According to r2SCAN, B$_2$Mg$_3$Rh$_4$ [P2/m, No. 10] has a bulk modulus B of 139 GPa.